With rev-vdW-DF2, we obtain for NaSrSb (sodium strontium antimonide) in No. 189 a hole effective mass (harmonic mean over directions) of 0.242 m0.

Calculations on sphalerite-type CdTe (under biaxial strain of +0.5% in the (001) plane) with PBE+D3(BJ) yield a hole effective mass (harmonic mean over directions) of 0.154 m0. Experiment gives unstrained CdTe (F-43m) a hole mass of 0.72 m_e.

Calculations on ordered Sn0.25Si0.75O2 in No. 71 with PBEsol yield a hole effective mass (harmonic mean over directions) of 1.316 m0, a G_VRH of 149.6 GPa, a Young's modulus (Voigt–Reuss–Hill average) of 375.6 GPa, a highest phonon frequency at q = 0 for the cell used in the calculation of 911.7 cm^-1, a ν (Hill average) of 0.256 and a polycrystalline longitudinal sound velocity of 9.431 km/s.

With PBEsol, we obtain for NaInO2 (sodium indium oxide) in No. 166 (uniaxial strain ε = +0.5% along [0001]) (remark: doubtful) a hole effective mass (harmonic mean over directions) of 1.433 m0.